Calculated properties

compound, space group, theory, density [g/cm³], energy above competing phases [meV/atom], cohesive energy [eV/atom], states at Fermi level [per eV per atom]
Bi5Ga4O11, Pmc21, r2SCAN+rVV10, 7.91, 111, 4.31, 0.05